Simulation summary

- ordered Hg0.5Cd0.5Te0.75Se0.25 in Pmm2, #25, (001) surface: r2SCAN+rVV10 (remark: may be polar) surface energy 0.65 J/m²
- Cu8MgSc3 in P3m1, #156: DFT-r2SCAN (remark: −2.15 eV on another face) adsorption energy of Cl by r2SCAN -2.88 eV
- Cu2HfI6 in P21/c, #14, (100) surface: r2SCAN+D4 ionization energy 5.73 eV
- Mg6O78PdTe35 in P1, #1: DFT-r2SCAN largest atomic moment 0.12 μB, magnetisation 0.00 T, lead of parallel spins over the best other order 1 meV per magnetic atom
- F6NiSr2 in P-3, #147: r2SCAN+U+rVV10 density 5.07 g/cm³, energy above competing phases 5 meV/atom
- NaRhIrP in Cmcm: DFT-PBEsol magnetic moment 0.00 μB per atom
- Ag15Ba16Sb15SiTe in Amm2, #38: HSEsol magnetic moment 0.00 μB per atom
- Se19W10 in Imm2, #44: DFT-HSE06 theoretical band gap 1.40 eV
- O4RaZn3 in P2/c, #13, (111) surface: band alignment in G0W0 (on r2SCAN's bands) ionisation energy by G0W0 at the most stable face 6.10 eV, electron affinity by G0W0 2.55 eV
- Ta2Fe3GaAs in R3m, (0001) surface, no spin: DFT-r2SCAN (remark: may be polar) surface energy 1.84 J/m²
- AlCuHfZn2Zr in Cm, #8: DFT-r2SCAN density 8.40 g/cm³, energy above competing phases 35 meV/atom, cohesive energy 4.12 eV/atom, states at Fermi level 0.51 per eV per atom
- B2MoS4 in P3m1, #156, (0001) surface: r2SCAN+rVV10 surface energy 0.17 J/m²
- O4PaY in Fd-3m, #227: DFT-r2SCAN shear modulus 94 GPa, Young's modulus 244 GPa
- K2Se2Te in Cmc21, #36: r2SCAN+rVV10 volume 31.3 Å³ per atom
- CaZnN in P4/nmm: DFT-r2SCAN volume 15.6 Å³ per atom
- BaSrPdTiO6 in F-43m: DFT-r2SCAN volume 12.4 Å³ per atom
- MnO8P2V2 in P21/c, #14: r2SCAN+U magnetic moment 0.00 μB per atom
- GeMn2Te4 in Pnma, #62, neutral Ge monovacancy, under germanium-rich conditions: r2SCAN+rVV10 formation energy 1.46 eV
- C14Sc3Ti13 in Pm-3m, #221: DFT-r2SCAN bulk modulus 216 GPa
- RbTaO3 in P63/mmc: DFT-r2SCAN magnetic moment 0.00 μB per atom
- Ir2PTb in P21/c, #14, (10-1) surface: DFT-r2SCAN work function 4.24 eV
- Cd3SeTe2 in Cc, #9: r2SCAN+rVV10 volume 32.4 Å³ per atom
- CsSbSe3 in Immm, #71: r2SCAN+rVV10 magnetic moment 0.00 μB per atom
- Bi2OS2 in P4/nmm, #129: r2SCAN+D4 magnetic moment 0.00 μB per atom